Calculated properties

## Al (#225), P solute substituting for Al at the edge dislocation with Burgers vector 1/2⟨110⟩, b = 1/2⟨110⟩, line direction ⟨112⟩, slip plane (111), defect spacing of 9.8 Å along the line
RPBE on PBEsol geometries results
remark: the same calculation in r2SCAN missed its lab check
binding energy to the dislocation (positive if they attract): 0.36 eV

## interstitial H in amorphous In-Zn oxide (In:Zn = 1:3)
r2SCAN meta-GGA results
remark: a learned potential made the glass; the activation energy is too high, to judge by measurements
standard deviation over samples of the long-range migration barrier from the deepest site (charge +1): 0.18 eV